At the r²SCAN on r²SCAN+rVV10 geometries level, an N atom (bonded to 2 C and Ta; one of 3 alike) of intact adsorbed Ta(NMe2)5 on bare (0001)-oriented β-Si$_3$N$_4$ surface (surface concentration Γ = 0.67 nm⁻²) (remark: the surface is metastable, as it has a lower form; at best metastable, as a reacted form is lower) shows a Bader charge on N in the ground state of -1.27 e, a Q$_{Bader}$ of N (final state, incl. core-hole charge) of -1.20 e, a gain in QTAIM electron population of the adsorbate due to the core hole (exaggerates the charge transfer) of 0.23 and a range of initial-state N 1s core-level shifts among like atoms (max − min) of 0.07 eV.